Simulation summary

gas-phase reaction BCl3(OMe2) → BCl3 + Me2O; PBE0-D3(BJ) (remark: this method missed its lab check); bond dissociation enthalpy at 298 K 48.0 kJ/mol; reaction entropy at 298 K and 1 bar 162 J/(mol K)
gas-phase reaction LaCl2(OMe) → LaCl2 + OMe; CCSD(T)//PBE0-D3(BJ) (remark: not checked against measurements); bond dissociation enthalpy at 298 K 487.9 kJ/mol
gas-phase reaction SnMe3(NC4H8) → SnMe3 + NC4H8, NC4H8: pyrrolidino; PBE0-D3(BJ) (remark: not checked against measurements); bond dissociation enthalpy at 298 K 245.6 kJ/mol; reaction entropy at 298 K and 1 bar 178 J/(mol K)
the gas-phase reaction AlMe3(PMe3) → AlMe3 + PMe3; PBE0-D3(BJ) (remark: this method missed its lab check); bond dissociation enthalpy at 298 K 97.4 kJ/mol; reaction entropy at 298 K and 1 bar 158 J/(mol K)
gas-phase reaction GaMe3(thf) → GaMe3 + THF, thf: tetrahydrofuran; CCSD(T)//PBE0-D3(BJ); bond dissociation enthalpy at 298 K 64.5 kJ/mol
gas-phase reaction Ti(MeCp)F3 → Ti(MeCp)F2 + F; CCSD(T)//PBE0-D3(BJ); bond dissociation enthalpy at 298 K 521.9 kJ/mol
the gas-phase reaction BMe2(CH2SiMe3) → BMe2 + CH2SiMe3; ωB97M(2)//PBE0-D3(BJ) (remark: not checked against measurements); bond dissociation enthalpy at 298 K 446.1 kJ/mol
the gas-phase reaction GaCpCl2 → GaCpCl + Cl; CCSD(T)//PBE0-D3(BJ) (remark: not checked against measurements); bond dissociation enthalpy at 298 K 403.4 kJ/mol
gas-phase reaction Si(NMe2)3(hmds) → Si(NMe2)3 + hmds, hmds: bis(trimethylsilyl)amido; r²SCAN-D4//PBE0-D3(BJ) (remark: not checked against measurements); bond dissociation enthalpy at 298 K 434.0 kJ/mol
gas-phase reaction CHF3 → CF3 + H; r²SCAN-D4//PBE0-D3(BJ); bond dissociation enthalpy at 298 K 419.9 kJ/mol
gas-phase reaction AlMe2(vinyl) → AlMe2 + vinyl; CCSD(T)//PBE0-D3(BJ) (remark: not checked against measurements); bond dissociation enthalpy at 298 K 383.7 kJ/mol
gas-phase reaction MnCp(C2H4)(CO)2 → MnCp(C2H4)(CO) + CO; CCSD(T)//PBE0-D3(BJ); bond dissociation enthalpy at 298 K 170.4 kJ/mol
gas-phase reaction AlCl2(OEt) → AlCl2 + OEt; ωB97M(2)//PBE0-D3(BJ) (remark: not checked against measurements); bond dissociation enthalpy at 298 K 471.3 kJ/mol
the gas-phase reaction Nb(OiPr)5 → Nb(OiPr)4 + OiPr; PBE0-D3(BJ) (remark: not checked against measurements); bond dissociation enthalpy at 298 K 368.4 kJ/mol; reaction entropy at 298 K and 1 bar 210 J/(mol K)
gas-phase reaction SnCl2(OH)2 → SnCl(OH)2 + Cl; ωB97M-V//PBE0-D3(BJ); bond dissociation enthalpy at 298 K 358.9 kJ/mol; Gibbs energy of reaction at 298 K and 1 bar 319 kJ/mol; Gibbs energy of reaction at 500 K and 1 bar 292 kJ/mol; Gibbs energy of reaction at 700 K and 1 bar 264 kJ/mol
the gas-phase reaction GaMe2(SiMe3) → GaMe2 + SiMe3; ωB97M-V//PBE0-D3(BJ) (remark: not checked against measurements); bond dissociation enthalpy at 298 K 287.1 kJ/mol; Gibbs energy of reaction at 298 K and 1 bar 242 kJ/mol; Gibbs energy of reaction at 500 K and 1 bar 210 kJ/mol; Gibbs energy of reaction at 700 K and 1 bar 178 kJ/mol
gas-phase reaction SeMe → Se + Me; r²SCAN-D4//PBE0-D3(BJ); bond dissociation enthalpy at 298 K 256.4 kJ/mol
gas-phase reaction YCp2(iPr) → YCp2 + iPr; r²SCAN-D4//PBE0-D3(BJ) (remark: not checked against measurements); bond dissociation enthalpy at 298 K 234.6 kJ/mol
gas-phase reaction HfBr(OMe)3 → Hf(OMe)3 + Br; ωB97M(2)//PBE0-D3(BJ) (remark: not checked against measurements); bond dissociation enthalpy at 298 K 454.6 kJ/mol
gas-phase reaction SiH3(SH) → SiH3 + SH; ωB97M(2)//PBE0-D3(BJ) (remark: not checked against measurements); bond dissociation enthalpy at 298 K 369.5 kJ/mol
gas-phase reaction Zr(OMe)4(C2H4) → Zr(OMe)4 + C2H4; r²SCAN-D4//PBE0-D3(BJ) (remark: not checked against measurements; a ligand is only loosely held); bond dissociation enthalpy at 298 K 11.8 kJ/mol
gas-phase reaction BMe2(OtBu) → BMe(OtBu) + Me; CCSD(T)//PBE0-D3(BJ) (remark: not checked against measurements); bond dissociation enthalpy at 298 K 413.1 kJ/mol
gas-phase reaction SnH3(SiH3) → SnH3 + SiH3; CCSD(T)//PBE0-D3(BJ); bond dissociation enthalpy at 298 K 277.7 kJ/mol
gas-phase reaction YCl2(NMe2) → YCl2 + NMe2; ωB97M(2)//PBE0-D3(BJ) (remark: not checked against measurements); bond dissociation enthalpy at 298 K 365.6 kJ/mol
gas-phase reaction AlMeCl2(OMe2) → AlMeCl2 + Me2O; r²SCAN-D4//PBE0-D3(BJ) (remark: this method missed its lab check); bond dissociation enthalpy at 298 K 115.0 kJ/mol
gas-phase reaction NbCl2 → NbCl + Cl; ωB97M-V//PBE0-D3(BJ) (remark: not checked against measurements); bond dissociation enthalpy at 298 K 489.4 kJ/mol; Gibbs energy of reaction at 298 K and 1 bar 454 kJ/mol; Gibbs energy of reaction at 500 K and 1 bar 429 kJ/mol; Gibbs energy of reaction at 700 K and 1 bar 403 kJ/mol
gas-phase reaction AsH2(OtBu) → AsH2 + OtBu; PBE0-D3(BJ) (remark: not checked against measurements); bond dissociation enthalpy at 298 K 261.2 kJ/mol; reaction entropy at 298 K and 1 bar 166 J/(mol K)
gas-phase reaction Zn(OSiMe3)2 → Zn(OSiMe3) + OSiMe3; ωB97M-V//PBE0-D3(BJ) (remark: not checked against measurements); bond dissociation enthalpy at 298 K 428.5 kJ/mol; Gibbs energy of reaction at 298 K and 1 bar 375 kJ/mol; Gibbs energy of reaction at 500 K and 1 bar 337 kJ/mol; Gibbs energy of reaction at 700 K and 1 bar 298 kJ/mol
the gas-phase reaction Rh(MeCp)(CO)2 → Rh(CO)2 + MeCp; r²SCAN-D4//PBE0-D3(BJ) (remark: not checked against measurements); bond dissociation enthalpy at 298 K 356.2 kJ/mol
the gas-phase reaction SiH2Me2 → SiHMe2 + H; PBE0-D3(BJ); bond dissociation enthalpy at 298 K 371.0 kJ/mol; reaction entropy at 298 K and 1 bar 125 J/(mol K)
gas-phase reaction Ru(dmbd)(CO)3 → Ru(CO)3 + dmbd, dmbd: 2,3-dimethylbutadiene; ωB97M(2)//PBE0-D3(BJ) (remark: not checked against measurements); bond dissociation enthalpy at 298 K 311.2 kJ/mol
gas-phase reaction AlMe2Cl(CO) → AlMe2Cl + CO; CCSD(T)//PBE0-D3(BJ); bond dissociation enthalpy at 298 K 28.8 kJ/mol